V5Pd (space group C2/m) by r2SCAN+D3(BJ) → calculated bandgap 0.00 eV
LaAgZn2 (space group Fm-3m, no. 225), neutral vacancy on the zinc sublattice (VZn), 32-atom cell, from the pure elements by DFT (r2SCAN) (remark: doubtful) → defect formation energy 0.50 eV
Ti4MoN4 (space group I4/m), (100) surface, 6.6 Å film by hybrid DFT (HSE06) → work function 2.85 eV
Al3C (space group R-3m, no. 166), substitutional germanium on the aluminum site (GeAl) (12-fold site), 1 in 21 by DFT-PBEsol → substitutional energy -0.13 eV